DFT results

| Compound | Space group | System | Method | Remark | Result |
|---|---|---|---|---|---|
| MgNiSn2O6 | R3 | spins alternating (0001) planes | r2SCAN50 | - | max. atomic spin moment ms 1.843 μ_B; E − E(FM start) 0.57 meV per Ni atom |
| KOsOCl₄ | C2/m | +1.6% [010] uniaxial strain, lateral dimensions fixed | r2SCAN+D3(BJ) | doubtful: the k-mesh, or the interpolation on it, may be too coarse | max. atomic spin moment ms 0.673 μ_B |
| Ca₄RuO₆ | R3̄c | -2.4% [0001] uniaxial strain, lateral dimensions fixed | DFT-r2SCAN | - | max. atomic spin moment ms 1.480 μ_B; E(ε) − E(0) 7.082 meV per atom; σ (uniaxial, tension positive) -7.237 GPa |
| NaTbTe₂ | R3̄m | - | DFT-r2SCAN | - | max. atomic spin moment ms 5.769 μ_B |